hydroxylated monoclinic HfO2(-111), with 2.3 terminal OH and 2.3 bridging OH per nm², Br atom (bonded to Hf of the surface; accepting an H bond from O) of reacted SiBr4 (split into Br3Si (on Hf and O) and Br (on Hf)), coverage 0.76 per nm² by PBEsol ΔSCF on r2SCAN+rVV10 geometries (remark: its lab check passed, but had no case like this; other products may be lower) -> core-level Br 3d5/2 binding energy (from the vacuum level of the adsorbate-free surface, calibrated to one measured line) 73.08 eV
cubic Ni3Si (Pm-3m), Sn diffusion by exchange with a vacancy, from substitutional Sn on the Ni sublattice plus an Ni vacancy, the most stable pair having Sn on an Si site by RPBE on r2SCAN geometries (remark: not checked against measurements; an upper bound; activation energies built on it missed their lab check) -> migration barrier (in all three dimensions) 1.16 eV, top of the highest hop in which the guest moves (above the lowest guest-vacancy pair) 0.56 eV
amorphous In-Ga oxide (In:Ga = 1:5), O atom (bonded to 3 Ga; to 2 Ga without the defect; 3.75 Å from the defect) at interstitial H (charge -1; as a hydroxyl; nearest metals Ga at 2.5 Å, Ga at 2.5 Å, Ga at 2.6 Å, Ga at 2.6 Å and Ga at 2.9 Å) by r2SCAN (remark: such values missed their lab check; a learned potential made the glass; metals trap two of the electrons, and in HSE06 such forms are almost never as stable as charge +1; includes a lasting rearrangement of the glass; the sign means little, as η is near 1) -> quadrupole coupling C_Q of ¹⁷O -5.04 MHz, field-gradient asymmetry η 0.99
clean (-111)-oriented monoclinic ZrO2 surface, C atom (in C2F3O2; bonded to 3 F and C) of reacted CF3COOH (split into C2F3O2 (on Zr) and H (on O)), surface coverage 0.75 nm⁻² by r2SCAN ΔSCF on r2SCAN+rVV10 geometries (remark: its lab check passed, but had no case like this; other products may be lower) -> core-level C 1s binding energy (from the vacuum level of the adsorbate-free surface, calibrated to one measured line) 297.34 eV
cubic ordered In0.25Al0.75P (P-43m), Nb-on-In substitution, ordered alloy by HSE06 -> emission width at 300 K (electron capture at charge +1) 0.25 eV
adsorbed In5 cluster on the basal plane of monolayer 1T-PtSe2, lowest-energy 3D or upright configuration by r2SCAN+rVV10 -> shortest In-In distance within the cluster 2.93 Å, shortest distance to a surface Se atom 2.83 Å, net Bader charge on the cluster 1.38 e, net Hirshfeld spin moment on the cluster 0.3 μB, adhesion energy against the free cluster frozen in this shape (positive if bound) 3.44 eV
cubic Co (Fm-3m), surface step with line direction [011] on the (100) plane, no reconstruction, monolayer-high, from the (7 -1 1) vicinal surface with 8.6 Å wide terraces by LDA on rescaled PBEsol geometries (remark: such dipoles came out smaller than the few measured ones) -> step dipole moment per period (positive if it lowers the work function) 0.070 D
the reaction CH2C* → CH2* + C* on Co/Si-terminated CoSi2(110) by r2SCAN+rVV10//rev-vdW-DF2 (remark: not checked against measurements) -> reaction energy (each species adsorbed separately) -0.13 eV
bare Al(111) surface, reaction SiH3* → SiH2* + H* (further dissociation; following SiH4 → SiH3* + H*; the grafted Si is bonded to one Al of the surface), in-plane supercell area 1.10 nm² by r2SCAN+rVV10 -> Si-H distance at the transition state (a bond that the reaction breaks) 1.91 Å, lower bound on the transition state's imaginary frequency 115 cm-1
GaP, Si-on-Ga substitution paired with a Si-on-Ga substitution, charge +1, spin 1/2, about C2v symmetry, nucleus: Ga with 4 P at 2.34 to 2.37 Å, 3.86 Å from the atom with the most spin, mean of 2 alike by r2SCAN on HSE06 geometries -> net spin on the atom (in its Voronoi cell) 0.043 electrons
ZnO, Pt-on-Zn substitution, charge -1, spin 1/2, about Cs symmetry, nucleus: O with 3 Zn at 1.90 to 2.01 Å and 1 Pt at 2.04 Å, 2.04 Å from the atom with the most spin, mean of 2 alike by PBEsol on HSE06 geometries -> isotropic ¹⁷O hyperfine coupling a -6.46 MHz, axial ¹⁷O hyperfine coupling b (A∥ = a + 2b) -6.66 MHz, quadrupole coupling eQVzz/h of ¹⁷O -2.82 MHz, net spin on the atom (in its Voronoi cell) 0.042 electrons
amorphous InGaZnO_x (In/Ga/Zn molar ratio 1/1/2), O atom (bonded to 1 Ga and 3 Zn; 3.41 Å from the defect) at interstitial H (charge -1; as a hydroxyl; nearest metals Zn at 2.5 Å, Ga at 2.5 Å, Zn at 2.6 Å, Ga at 2.7 Å and Zn at 2.8 Å) by r2SCAN (remark: not checked against measurements; a learned potential made the glass; metals trap two of the electrons, and in HSE06 such forms are almost never as stable as charge +1; includes a lasting rearrangement of the glass; without the cell's charged background, about 0.2 eV higher per unit of positive charge; with the core hole its sign may differ) -> initial-state O 1s binding-energy shift (relative to its element's mean in the defect-free film) -0.30 eV, initial-state O 1s binding-energy shift (relative to the same atom without the defect) -0.45 eV